Calculated properties

R8 Ge, neutral Cᵢ, 32 atoms/cell | GFN1-xTB (tight binding) | DOS within ~0.4 eV of EF: 0.191 states/eV per atom
WMoS2Te2 in Pm, As substituting for S (site 4 of 4), 12.5% As | rVV10 (remark: doubtful: the average over energy may be far from the value at the Fermi level itself, and can even change the other way) | DOS within ~0.4 eV of EF: 0.320 states/eV per atom
MoN in #194, P_N, 1/16 substitution | DFT (PBE) | DOS within ~0.4 eV of EF: 0.426 states/eV per atom
Ti2HfCN2 in Imm2, Sn substituting for Ti (site 1 of 2), 1 in 10 | optB88-vdW | DOS within ~0.4 eV of EF: 0.344 states/eV per atom